Computed values

r2SCAN ΔSCF on r2SCAN+rVV10 geometries gives an N atom (in C12H31MoN4, which has no bond to the surface; bonded to C and Mo; one of 2 alike) of reacted Mo(NtBu)2(NMe2)2 (turned into C12H31MoN4 (with H from the slab, with no bond to the surface)) on Ru(0001), with a full layer of H in fcc hollows (coverage 0.63 per nm²) (remark: its lab check passed, but had no case like this; other products may be lower; a charge-transfer final state, so the main line may lie higher) a N 1s core-level binding energy relative to E<sub>F</sub> (calibrated against one experimental peak) of 397.65 eV.
r²SCAN gives a Zn atom (bonded to 4 O; 2.73 Å from the defect) at an O vacancy holding two H (charge +2; as one H on metal and a hydroxyl; the missing O was bonded to 1 In and 3 Zn; nearest metals Zn at 1.7 Å, In at 1.9 Å, Zn at 2.2 Å, Zn at 2.7 Å and In at 3.3 Å) in a-InZnO (In:Zn = 1:2) (remark: such values missed their lab check; a learned potential made the glass; the sign means little, as η is near 1) a ⁶⁷Zn quadrupolar coupling constant C_Q of 11.3 MHz and an asymmetry η<sub>Q</sub> of the quadrupole coupling tensor of 0.90.
rev-vdW-DF2 predicts that a single W adatom on Si(100)-(2×1):H (1 H per Si dimer atom) (including reactions with the surface) (remark: the same calculation in r2SCAN+rVV10 missed its lab check; an atom lies within the surface; it reacts with the surface, and a lower structure may well be missing) has an adatom adsorption energy vs. free atom, sign chosen so that positive means bound of 5.31 eV.
r2SCAN+rVV10 on r2SCAN geometries predicts that Ni_i in amorphous Ga<sub>2</sub>O<sub>3</sub> (net charge +2, Fermi energy at midgap, cell average over ground-state sites) (remark: not checked against measurements; a learned potential made the glass) has a formation energy in the Ni-rich limit (bulk Ni reference) of -1.33 eV and a solution energy relative to a free Ni atom of -6.18 eV.
r2SCAN+rVV10 predicts that a supported Ta_6 cluster on a single layer of MoSe<sub>2</sub> (lowest-energy structure found, unreacted with the surface) (remark: this method missed its lab check; rests on an intact structure that is metastable against reacting with the surface) has an island binding energy per atom with respect to well-separated adatoms (> 0 if bound) of 3.03 eV, a formation energy per atom with respect to bulk metal of 2.77 eV, a cohesive energy per atom of the adsorbed cluster, including its bonding to the surface, vs. free atoms (positive = bound) of 5.53 eV, an E_4 + E_2 − E<sub>N</sub> (adsorbed clusters, N the total number of atoms) of 6.19 eV and an E_3 + E_3 − E<sub>N</sub> (adsorbed clusters, N the total number of atoms) of 5.73 eV.
r²SCAN predicts that cubic rocksalt (B1) AlN with lithium and hafnium substituting 12.5% and 25% of the cations, respectively (zero external stress, random alloy modelled by one Al<sub>30</sub>Hf<sub>12</sub>Li<sub>6</sub>N<sub>48</sub> SQS) (remark: not checked against measurements) has a cell parameter a of 4.241 Å.
harmonic transition-state theory on r2SCAN+rVV10//rev-vdW-DF2 predicts that the reaction MoO2(acac)2* → MoO(acac)2* + O* on Mo(110) precovered with 9.1 NH per nm² (1.75 nm² cell, acac: acetylacetonate) (remark: the same calculation in rev-vdW-DF2 missed its lab check on clean surfaces' barriers; the layer has a lower arrangement that the search missed; the barrier may be too high, as the path starts above the reactants' lowest state; the layer rearranges into a higher form than its reference, and a lower one may exist; any barrier to entering the layer is left out; may be too fast, as any rise to the separated fragments isn't counted) has a log10 of the reactive sticking probability at 300 °C, assuming no blocking by the layer of 0.0.
LAK on r2SCAN geometries predicts that a Ga atom (neighbours O at 1.82, 1.86 and 1.87 Å; H at 1.55 Å; nearest metal Ga at 3.03 Å; 1.55 Å from the defect) at an O vacancy holding two H (charge 0; as two H on metals; the missing O was bonded to 2 In and 2 Ga; nearest metals Ga at 1.8 Å, In at 2.3 Å, Ga at 2.5 Å, In at 2.6 Å and Ga at 3.5 Å) in a-InGaO (In:Ga = 3:1) (remark: such values missed their lab check; a learned potential made the glass; the sign means little, as η is near 1) has a ⁷¹Ga QCC (C_Q) of 19.9 MHz and an asymmetry η<sub>Q</sub> of the quadrupole coupling tensor of 0.93.
HSE06 on r2SCAN+rVV10 geometries gives polar orthorhombic HfO<sub>2</sub> (space group Pca2_1) with 12.5% of the cations replaced by Sc and 6.25% by W (zero pressure, single Hf<sub>26</sub>Sc<sub>4</sub>W<sub>2</sub>O<sub>64</sub> SQS realization, uniform (no nucleation or domain walls) switching through the tetragonal phase) (remark: the tetragonal structure is distorted) a calculated band gap (at the transition state) of 4.06 eV.
GGA-PBEsol predicts that the band of the Ta-Cl stretch of Cl bonded to Ta (one mode per cell) at the reacting site after the step O-H* + TaCl5 → O-TaCl4* + HCl on hydroxylated monoclinic HfO2(-111), with 2.3 terminal OH and 2.3 bridging OH per nm² (1.3 nm² cell) (remark: not checked against measurements; the product may have lower forms) has an IR intensity per cell from the dynamic dipole normal to the surface of 36 km/mol.
r²SCAN gives cubic NTi (Fm-3m) (under (111)[1-10] shear, all other stress components relaxed) a d(Ti–N) of the most stretched bond at shear strain γ = 0% of 2.116 Å, a d(Ti–N) of the most stretched bond at shear strain γ = 1.4% of 2.127 Å, a d(Ti–N) of the most stretched bond at shear strain γ = 3.5% of 2.144 Å, a d(Ti–N) of the most stretched bond at shear strain γ = 7% of 2.175 Å, a d(Ti–N) of the most stretched bond at shear strain γ = 10.5% of 2.209 Å and a d(Ti–N) of the most stretched bond at shear strain γ = 14% of 2.245 Å.
optB88-vdW//rev-vdW-DF2 gives the surface reaction cyclo[C(O)CCH<sub>2</sub>CHCHCCHCH](ads) → cyclo[C(O)CCHCHCHCCHCH](ads) + H(ads) on Rh(100) (remark: not checked against measurements) a reaction energy at infinite separation of the adsorbed species of 0.01 eV.
LAK on r2SCAN geometries predicts that a Zn atom (bonded to 5 O at 1.98 to 2.34 Å) in amorphous indium gallium zinc oxide with an atomic ratio of In:Ga:Zn = 1:1:4 (pristine, quenched model 5) (remark: such values missed their lab check; a learned potential made the glass) has a ⁶⁷Zn quadrupolar coupling constant C_Q of 29.6 MHz.
r2SCAN ΔSCF on r2SCAN+rVV10 geometries gives a P atom (in a molecule with no bond to the surface; bonded to 3 C) of intact adsorbed PEt3 on α-cristobalite SiO2(101) with 4.9 single silanols per nm² (coverage 0.61 per nm²) (remark: not checked against measurements) a core-level P 2p3/2 binding-energy shift (relative to P bonded to 3 C in gaseous PEt3) of 0.27 eV, an initial-state part of the P 2p3/2 shift (relative to P bonded to 3 C in gaseous PEt3) of 0.98 eV and a final-state (screening) part of the P 2p3/2 shift (relative to P bonded to 3 C in gaseous PEt3) of -0.71 eV.
PBE0-D3(BJ)//ωB97X-D3(BJ) predicts that the product complex of the gas-phase ligand exchange Cu(hfac)(cod) + AlH3 → CuH(cod) + AlH2(hfac) (singlet; cod: 1,5-cyclooctadiene, hfac: hexafluoroacetylacetonate) (remark: not checked against measurements) has a ΔH_298 with respect to the isolated reactants of -194.5 kJ mol⁻¹.
transition-state theory on r2SCAN+rVV10 gives an isolated Sb adatom at the A-type step (square microfacet) of Ir(111) (remark: this method missed its lab check on barriers) a downhill hop rate across the step edge, per path, 25 °C of 2.1e+08 s⁻¹, a downhill hop rate across the step edge, per path, 100 °C of 1.3e+09 s⁻¹, a downhill hop rate across the step edge, per path, 250 °C of 1.1e+10 s⁻¹ and a downhill hop rate across the step edge, per path, 400 °C of 3.4e+10 s⁻¹.
r²SCAN gives Ir_i in amorphous Al<sub>2</sub>SiO<sub>5</sub> (in the 0 charge state, mean over the most stable site of each cell) (remark: not checked against measurements; a learned potential made the glass) a formation energy in the Ir-rich limit (bulk Ir reference) of 3.95 eV and a solution energy relative to a free Ir atom of -3.16 eV.
rev-vdW-DF2//r2SCAN+rVV10 gives the removal of one surface atom as CCl4(g) on Cl adsorbed on clean diamond C(100)-2×1 with unbuckled dimers, 4.0 atoms/nm² (surface area of 1.01 nm² per cell) (remark: not checked against measurements; an upper bound; its electronic state is in doubt; r2SCAN+rVV10's magnetism here may be an artefact) a removal energy of the most easily removed site found, with surface species providing any ligands of 10.29 eV.
HSE gives monoclinic S<sub>3</sub>Ta (C2/m) (r²SCAN geometry, b < c < a setting) (remark: without dispersion, so weakly bound layers or chains may lie too far apart) a resistivity × mean free path (constant MFP, based on direction-averaged conductivity) of 69.5 ×10⁻¹⁶ Ω m².
rev-vdW-DF2 predicts that Ni adatom on Al-terminated Ni<sub>2</sub>Al<sub>3</sub>(10-11) (remark: this method missed its lab check; a site beneath the surface is lower) has an E<sub>f</sub> vs. bulk Ni of -0.06 eV.
r2SCAN + harmonic transition-state theory predicts that an N dangling bond (backed by two Si) near the interface of Si4O5N2 on Si(001) (3.7 Å into the amorphous Si4O5N2 from interface 2, total charge +1, reaction: N-H → bare N + H on a nearby anion) (remark: one path at one site in one model; the products have a lower arrangement; a carrier stays in the bands, so the reacting atoms have another charge; only H's modes are counted; no tunnelling; not checked against measurements) has a kinetic isotope effect on the reverse rate constant, k<sub>H</sub>/k<sub>D</sub>, at 125 °C of 2.5 and a kinetic isotope effect on the reverse rate constant, k<sub>H</sub>/k<sub>D</sub>, at 400 °C of 1.9.
r2SCAN ΔSCF on r2SCAN+rVV10 geometries predicts that a surface Zn atom (bonded to O and 2 F, and to O of the adsorbate; 0.3 Å below the adsorbate-free surface's top heavy atom) beside intact adsorbed acetylacetone (enol) on fluorinated ZnO(10-10) (wurtzite) with F at 11.9 per nm² (surface coverage 0.75 nm⁻²) (remark: its lab check passed, but had no case like this; the surface is metastable, as it has a lower form; at best metastable, as a reacted form is lower; a bond of the surface opens) has a ΔBE(Zn 2p3/2) vs. the substrate peak of 0.58 eV, an initial-state Zn 2p3/2 chemical shift referenced to the substrate signal of -0.18 eV and a relaxation contribution to the Zn 2p3/2 chemical shift with respect to the substrate peak of 0.76 eV.
rev-vdW-DF2 gives AbC AcB-stacked HfSSe on ZrS<sub>2</sub>, with HfSSe ordered S-Hf-Se from the bottom (stacking written from the bottom layer up, anion sites capitalized, lattice mismatch fully accommodated by strain) (remark: not checked against measurements) a VB edge position relative to E<sub>vac</sub> on the upper side of -5.896 eV and a CB edge position vs. top vacuum level of -5.436 eV.
HSE gives silicon substituting for aluminum near the interface of amorphous Al<sub>2</sub>O<sub>3</sub> on amorphous SiO<sub>2</sub> (0.1 Å from interface 2 in a-Al<sub>2</sub>O<sub>3</sub>, coordinated by 4 O) (remark: one site in one model; includes a wider rearrangement of the stack; not converged with the cell's size; this method missed its lab check) an effective Hubbard correlation energy U of the defect at charge 0 of -2.25 eV.